{"compound": "MoSi", "space_group": "Cmcm", "method": "GGA-PBEsol", "theoretical band gap [eV]": 0.0}
{"compound": "InAl3B2As6", "space_group": "P3m1", "system": "on the lattice of InAl3B2P6", "method": "GGA-PBEsol", "theoretical band gap [eV]": 0.0}